Calculated properties

crystal, case, functional, remark, Gibbs energy of reaction at 500 K and 1 bar [kJ/mol], Gibbs energy of reaction at 700 K and 1 bar [kJ/mol]
the gas-phase reaction [AlMeCl2]2 → 2 AlMeCl2, -, ωB97M-V//PBE0-D3(BJ), -, 30, -9
gas-phase reaction Ag(hfac)(PF3) → Ag(hfac) + PF3, hfac: hexafluoroacetylacetonato, ωB97M-V//PBE0-D3(BJ), not checked against measurements, 6, -29